With r2SCAN+U+rVV10, we obtain for cobalt dihydroxide (Co(OH)₂) (C2/m) an enthalpy of formation of -1.14 eV per atom. Experiment gives Co(OH)2 (phase not stated) a formation enthalpy of -539.7 kJ/mol (precipitated). With r2SCAN, we obtain for dimagnesium silicate (Mg₂SiO₄) (I4̄2d) an enthalpy of formation of -3.02 eV per atom. Experimentally, Mg2SiO4 (Pnma) has a formation enthalpy of -2174 kJ/mol (298 K).